Simulation summary

Within DFT (r2SCAN), PtTiSiGe in Pmn21, No. 31 (under uniaxial strain of +3% in the [100] direction) is found to have a total energy per atom referenced to zero strain of 5.869 meV/atom and a uniaxial stress (tension positive) of 4.046 GPa.
Within MACE-MPA-0 (machine-learned potential), an atomically thin sheet of CuCaCl4 (remark: without LO-TO splitting) is found to have a highest phonon wavenumber at q = 0 (without LO–TO splitting) of 249 1/cm.